Calculated properties

formula  space group  case  method  remark  result
TiSi₂C₃  Imm2  -  DFT (PBEsol)  without LO-TO splitting  highest zone-center phonon 786 cm⁻¹
zincblende MgSe  F-43m  Re substitutional on Mg (Re_{Mg}), site fraction 1/27  DFT (PBEsol)  -  net spin moment of the cell 0.987 μB; largest spin moment on one atom 0.361 μB
PtTeCl₂  P-1  2D sheet, 1L  hybrid DFT (HSE06)  -  electron affinity 5.28 eV
Y₂C electride  R-3m  neutral C monovacancy (V_{C}), C-rich limit, 36-atom supercell  DFT (PBEsol)  -  formation energy 1.24 eV
ZrNbW2N4  P-6m2  -  DFT (r2SCAN)  -  lattice constant a 2.943 Å; lattice constant c 11.39 Å; density 11.82 g/cm³; mean distance to the nearest neighbour 2.176 Å; shortest distance between two atoms 2.117 Å
Ba5AgZn4  P4/mmm  -  PET-OMat-S (machine-learned potential)  -  formation energy -0.19 eV per atom
Ti₆Ir₇Al₁₆  Fm-3m  Ni substitutional on Al (Ni_{Al}) (13-fold site), site fraction 1/16  MACE-MPA-0 (machine-learned potential)  -  substitution energy 1.05 eV
Pd3ZnIn2  P4/mmm  (101) surface, 12.0 Å film  WC  -  density of states within about 0.2 eV of the Fermi level 0.392 states/eV per atom
ScHf₄Rh₅  P4/mmm  -  r2SCAN+D3(BJ)  -  density of states within about 0.2 eV of the Fermi level 0.813 states/eV per atom
Ti₃Nb₂C₂N₃  I4/mmm  (0 0 1) facet, 10.8 Å thick layer  hybrid DFT (HSE06)  -  density of states within about 0.2 eV of the Fermi level 0.295 states/eV per atom
Cs₃Ag₃AsP  R3m  -  DFT (r2SCAN)  -  transverse speed of sound in a polycrystal 1.228 km/s; elastic Debye temperature 128.4 K
In₅Al₂Sb₇  P1  Pb substitutional on In (Pb_{In}) (site 1 of 3), site fraction 1/10  AM05  -  theoretical gap between filled and empty levels 0.000 eV